CaNbVIr2 in I-4m2 by r²SCAN → volume per atom 19.4 Å³/atom
Mg2TaNbN4 in P2/m by r²SCAN → G 160 GPa, E-modulus 390 GPa, Poisson's ratio ν 0.22, mass density 7.55 g/cm^3, bulk modulus of elasticity 230 GPa, A_U 0.15
CeV₂O₅ in Cmcm, no. 63 by HSE06 → maximum absolute local magnetic moment on V (atomic-sphere integration) 1.15 Bohr magnetons, maximum absolute local magnetic moment on Ce (atomic-sphere integration) 0.94 Bohr magnetons, maximum absolute local magnetic moment on O (atomic-sphere integration) 0.13 Bohr magnetons
Cs2(N3)Br in P4/mbm by r²SCAN+rVV10 → magnitude of C_Q(Br) 4.44 MHz, highest zero-field quadrupole resonance frequency of the Br nuclei 2.23 MHz
CaYIn₂ in P4/mmm, no. 123 by r²SCAN → PDOS(E_F) of calcium 3d orbitals per eV per atom of Ca 0.31, PDOS(E_F) of yttrium 4d orbitals per eV per atom of Y 0.76, PDOS(E_F) of indium 5s orbitals per eV per atom of In 0.058, PDOS(E_F) of indium 5p orbitals per eV per atom of In 0.35
Zn2FeSbO6 in R3 by r²SCAN+U shifted to the HSE06 gap → static refractive index n(0) 2.07, high-frequency dielectric constant 4.28, real part of the complex refractive index at 589 nm 2.13, long-wavelength birefringence 0.033, birefringence at 589 nm 0.034, Abbe number 21
LaScZn₁₀ in Pmmm, no. 47 by r²SCAN → real permittivity ε′ at 633 nm 0.10, Im(ε) at 633 nm 26
ordered Sr₀.₇₅Ca₀.₂₅O in Cmmm, no. 65 by r²SCAN → 11 component of the elastic stiffness tensor in Voigt notation 182 GPa, 12 component of the elastic stiffness tensor in Voigt notation 51.1 GPa, 13 component of the elastic stiffness tensor in Voigt notation 61.9 GPa, 22 component of the elastic stiffness tensor in Voigt notation 191 GPa, 23 component of the elastic stiffness tensor in Voigt notation 52.6 GPa, 33 component of the elastic stiffness tensor in Voigt notation 179 GPa
Mg₈Pt₂Si in Immm, no. 71 by r²SCAN → ε″ (interband, 0.5 eV) 59, ε″ (interband, 0.75 eV) 40, ε″ (interband, 1 eV) 34, ε″ (interband, 1.25 eV) 29, ε″ (interband, 1.5 eV) 22, ε″ (interband, 2 eV) 16
CsUTe2 in P63/mmc by r²SCAN+rVV10 → conduction-band effective mass parallel to the ab plane 0.34 m₀, c-axis electron effective mass 44 m₀
Co₃(PO₄)₄ in P2₁/c, no. 14 by r²SCAN+U → hole mass along the b-axis 7.3 m₀, m*_h (22° off [101]) 8.7 m₀, m*_h (15° off [101̄]) 45 m₀
Ba₂In₁₇ in R3̄m, no. 166 by r²SCAN → free-carrier plasma energy without interband screening 4.62 eV, minimum unscreened ħω_p over polarizations 4.41 eV, energy of the lowest-lying plasmon 10.53 eV, negative of the ratio of the real to the imaginary part of the permittivity at 633 nm 1.3, total solar absorptance of an opaque surface 17 %, luminous transmittance T_lum for a 10 nm thin film 14 %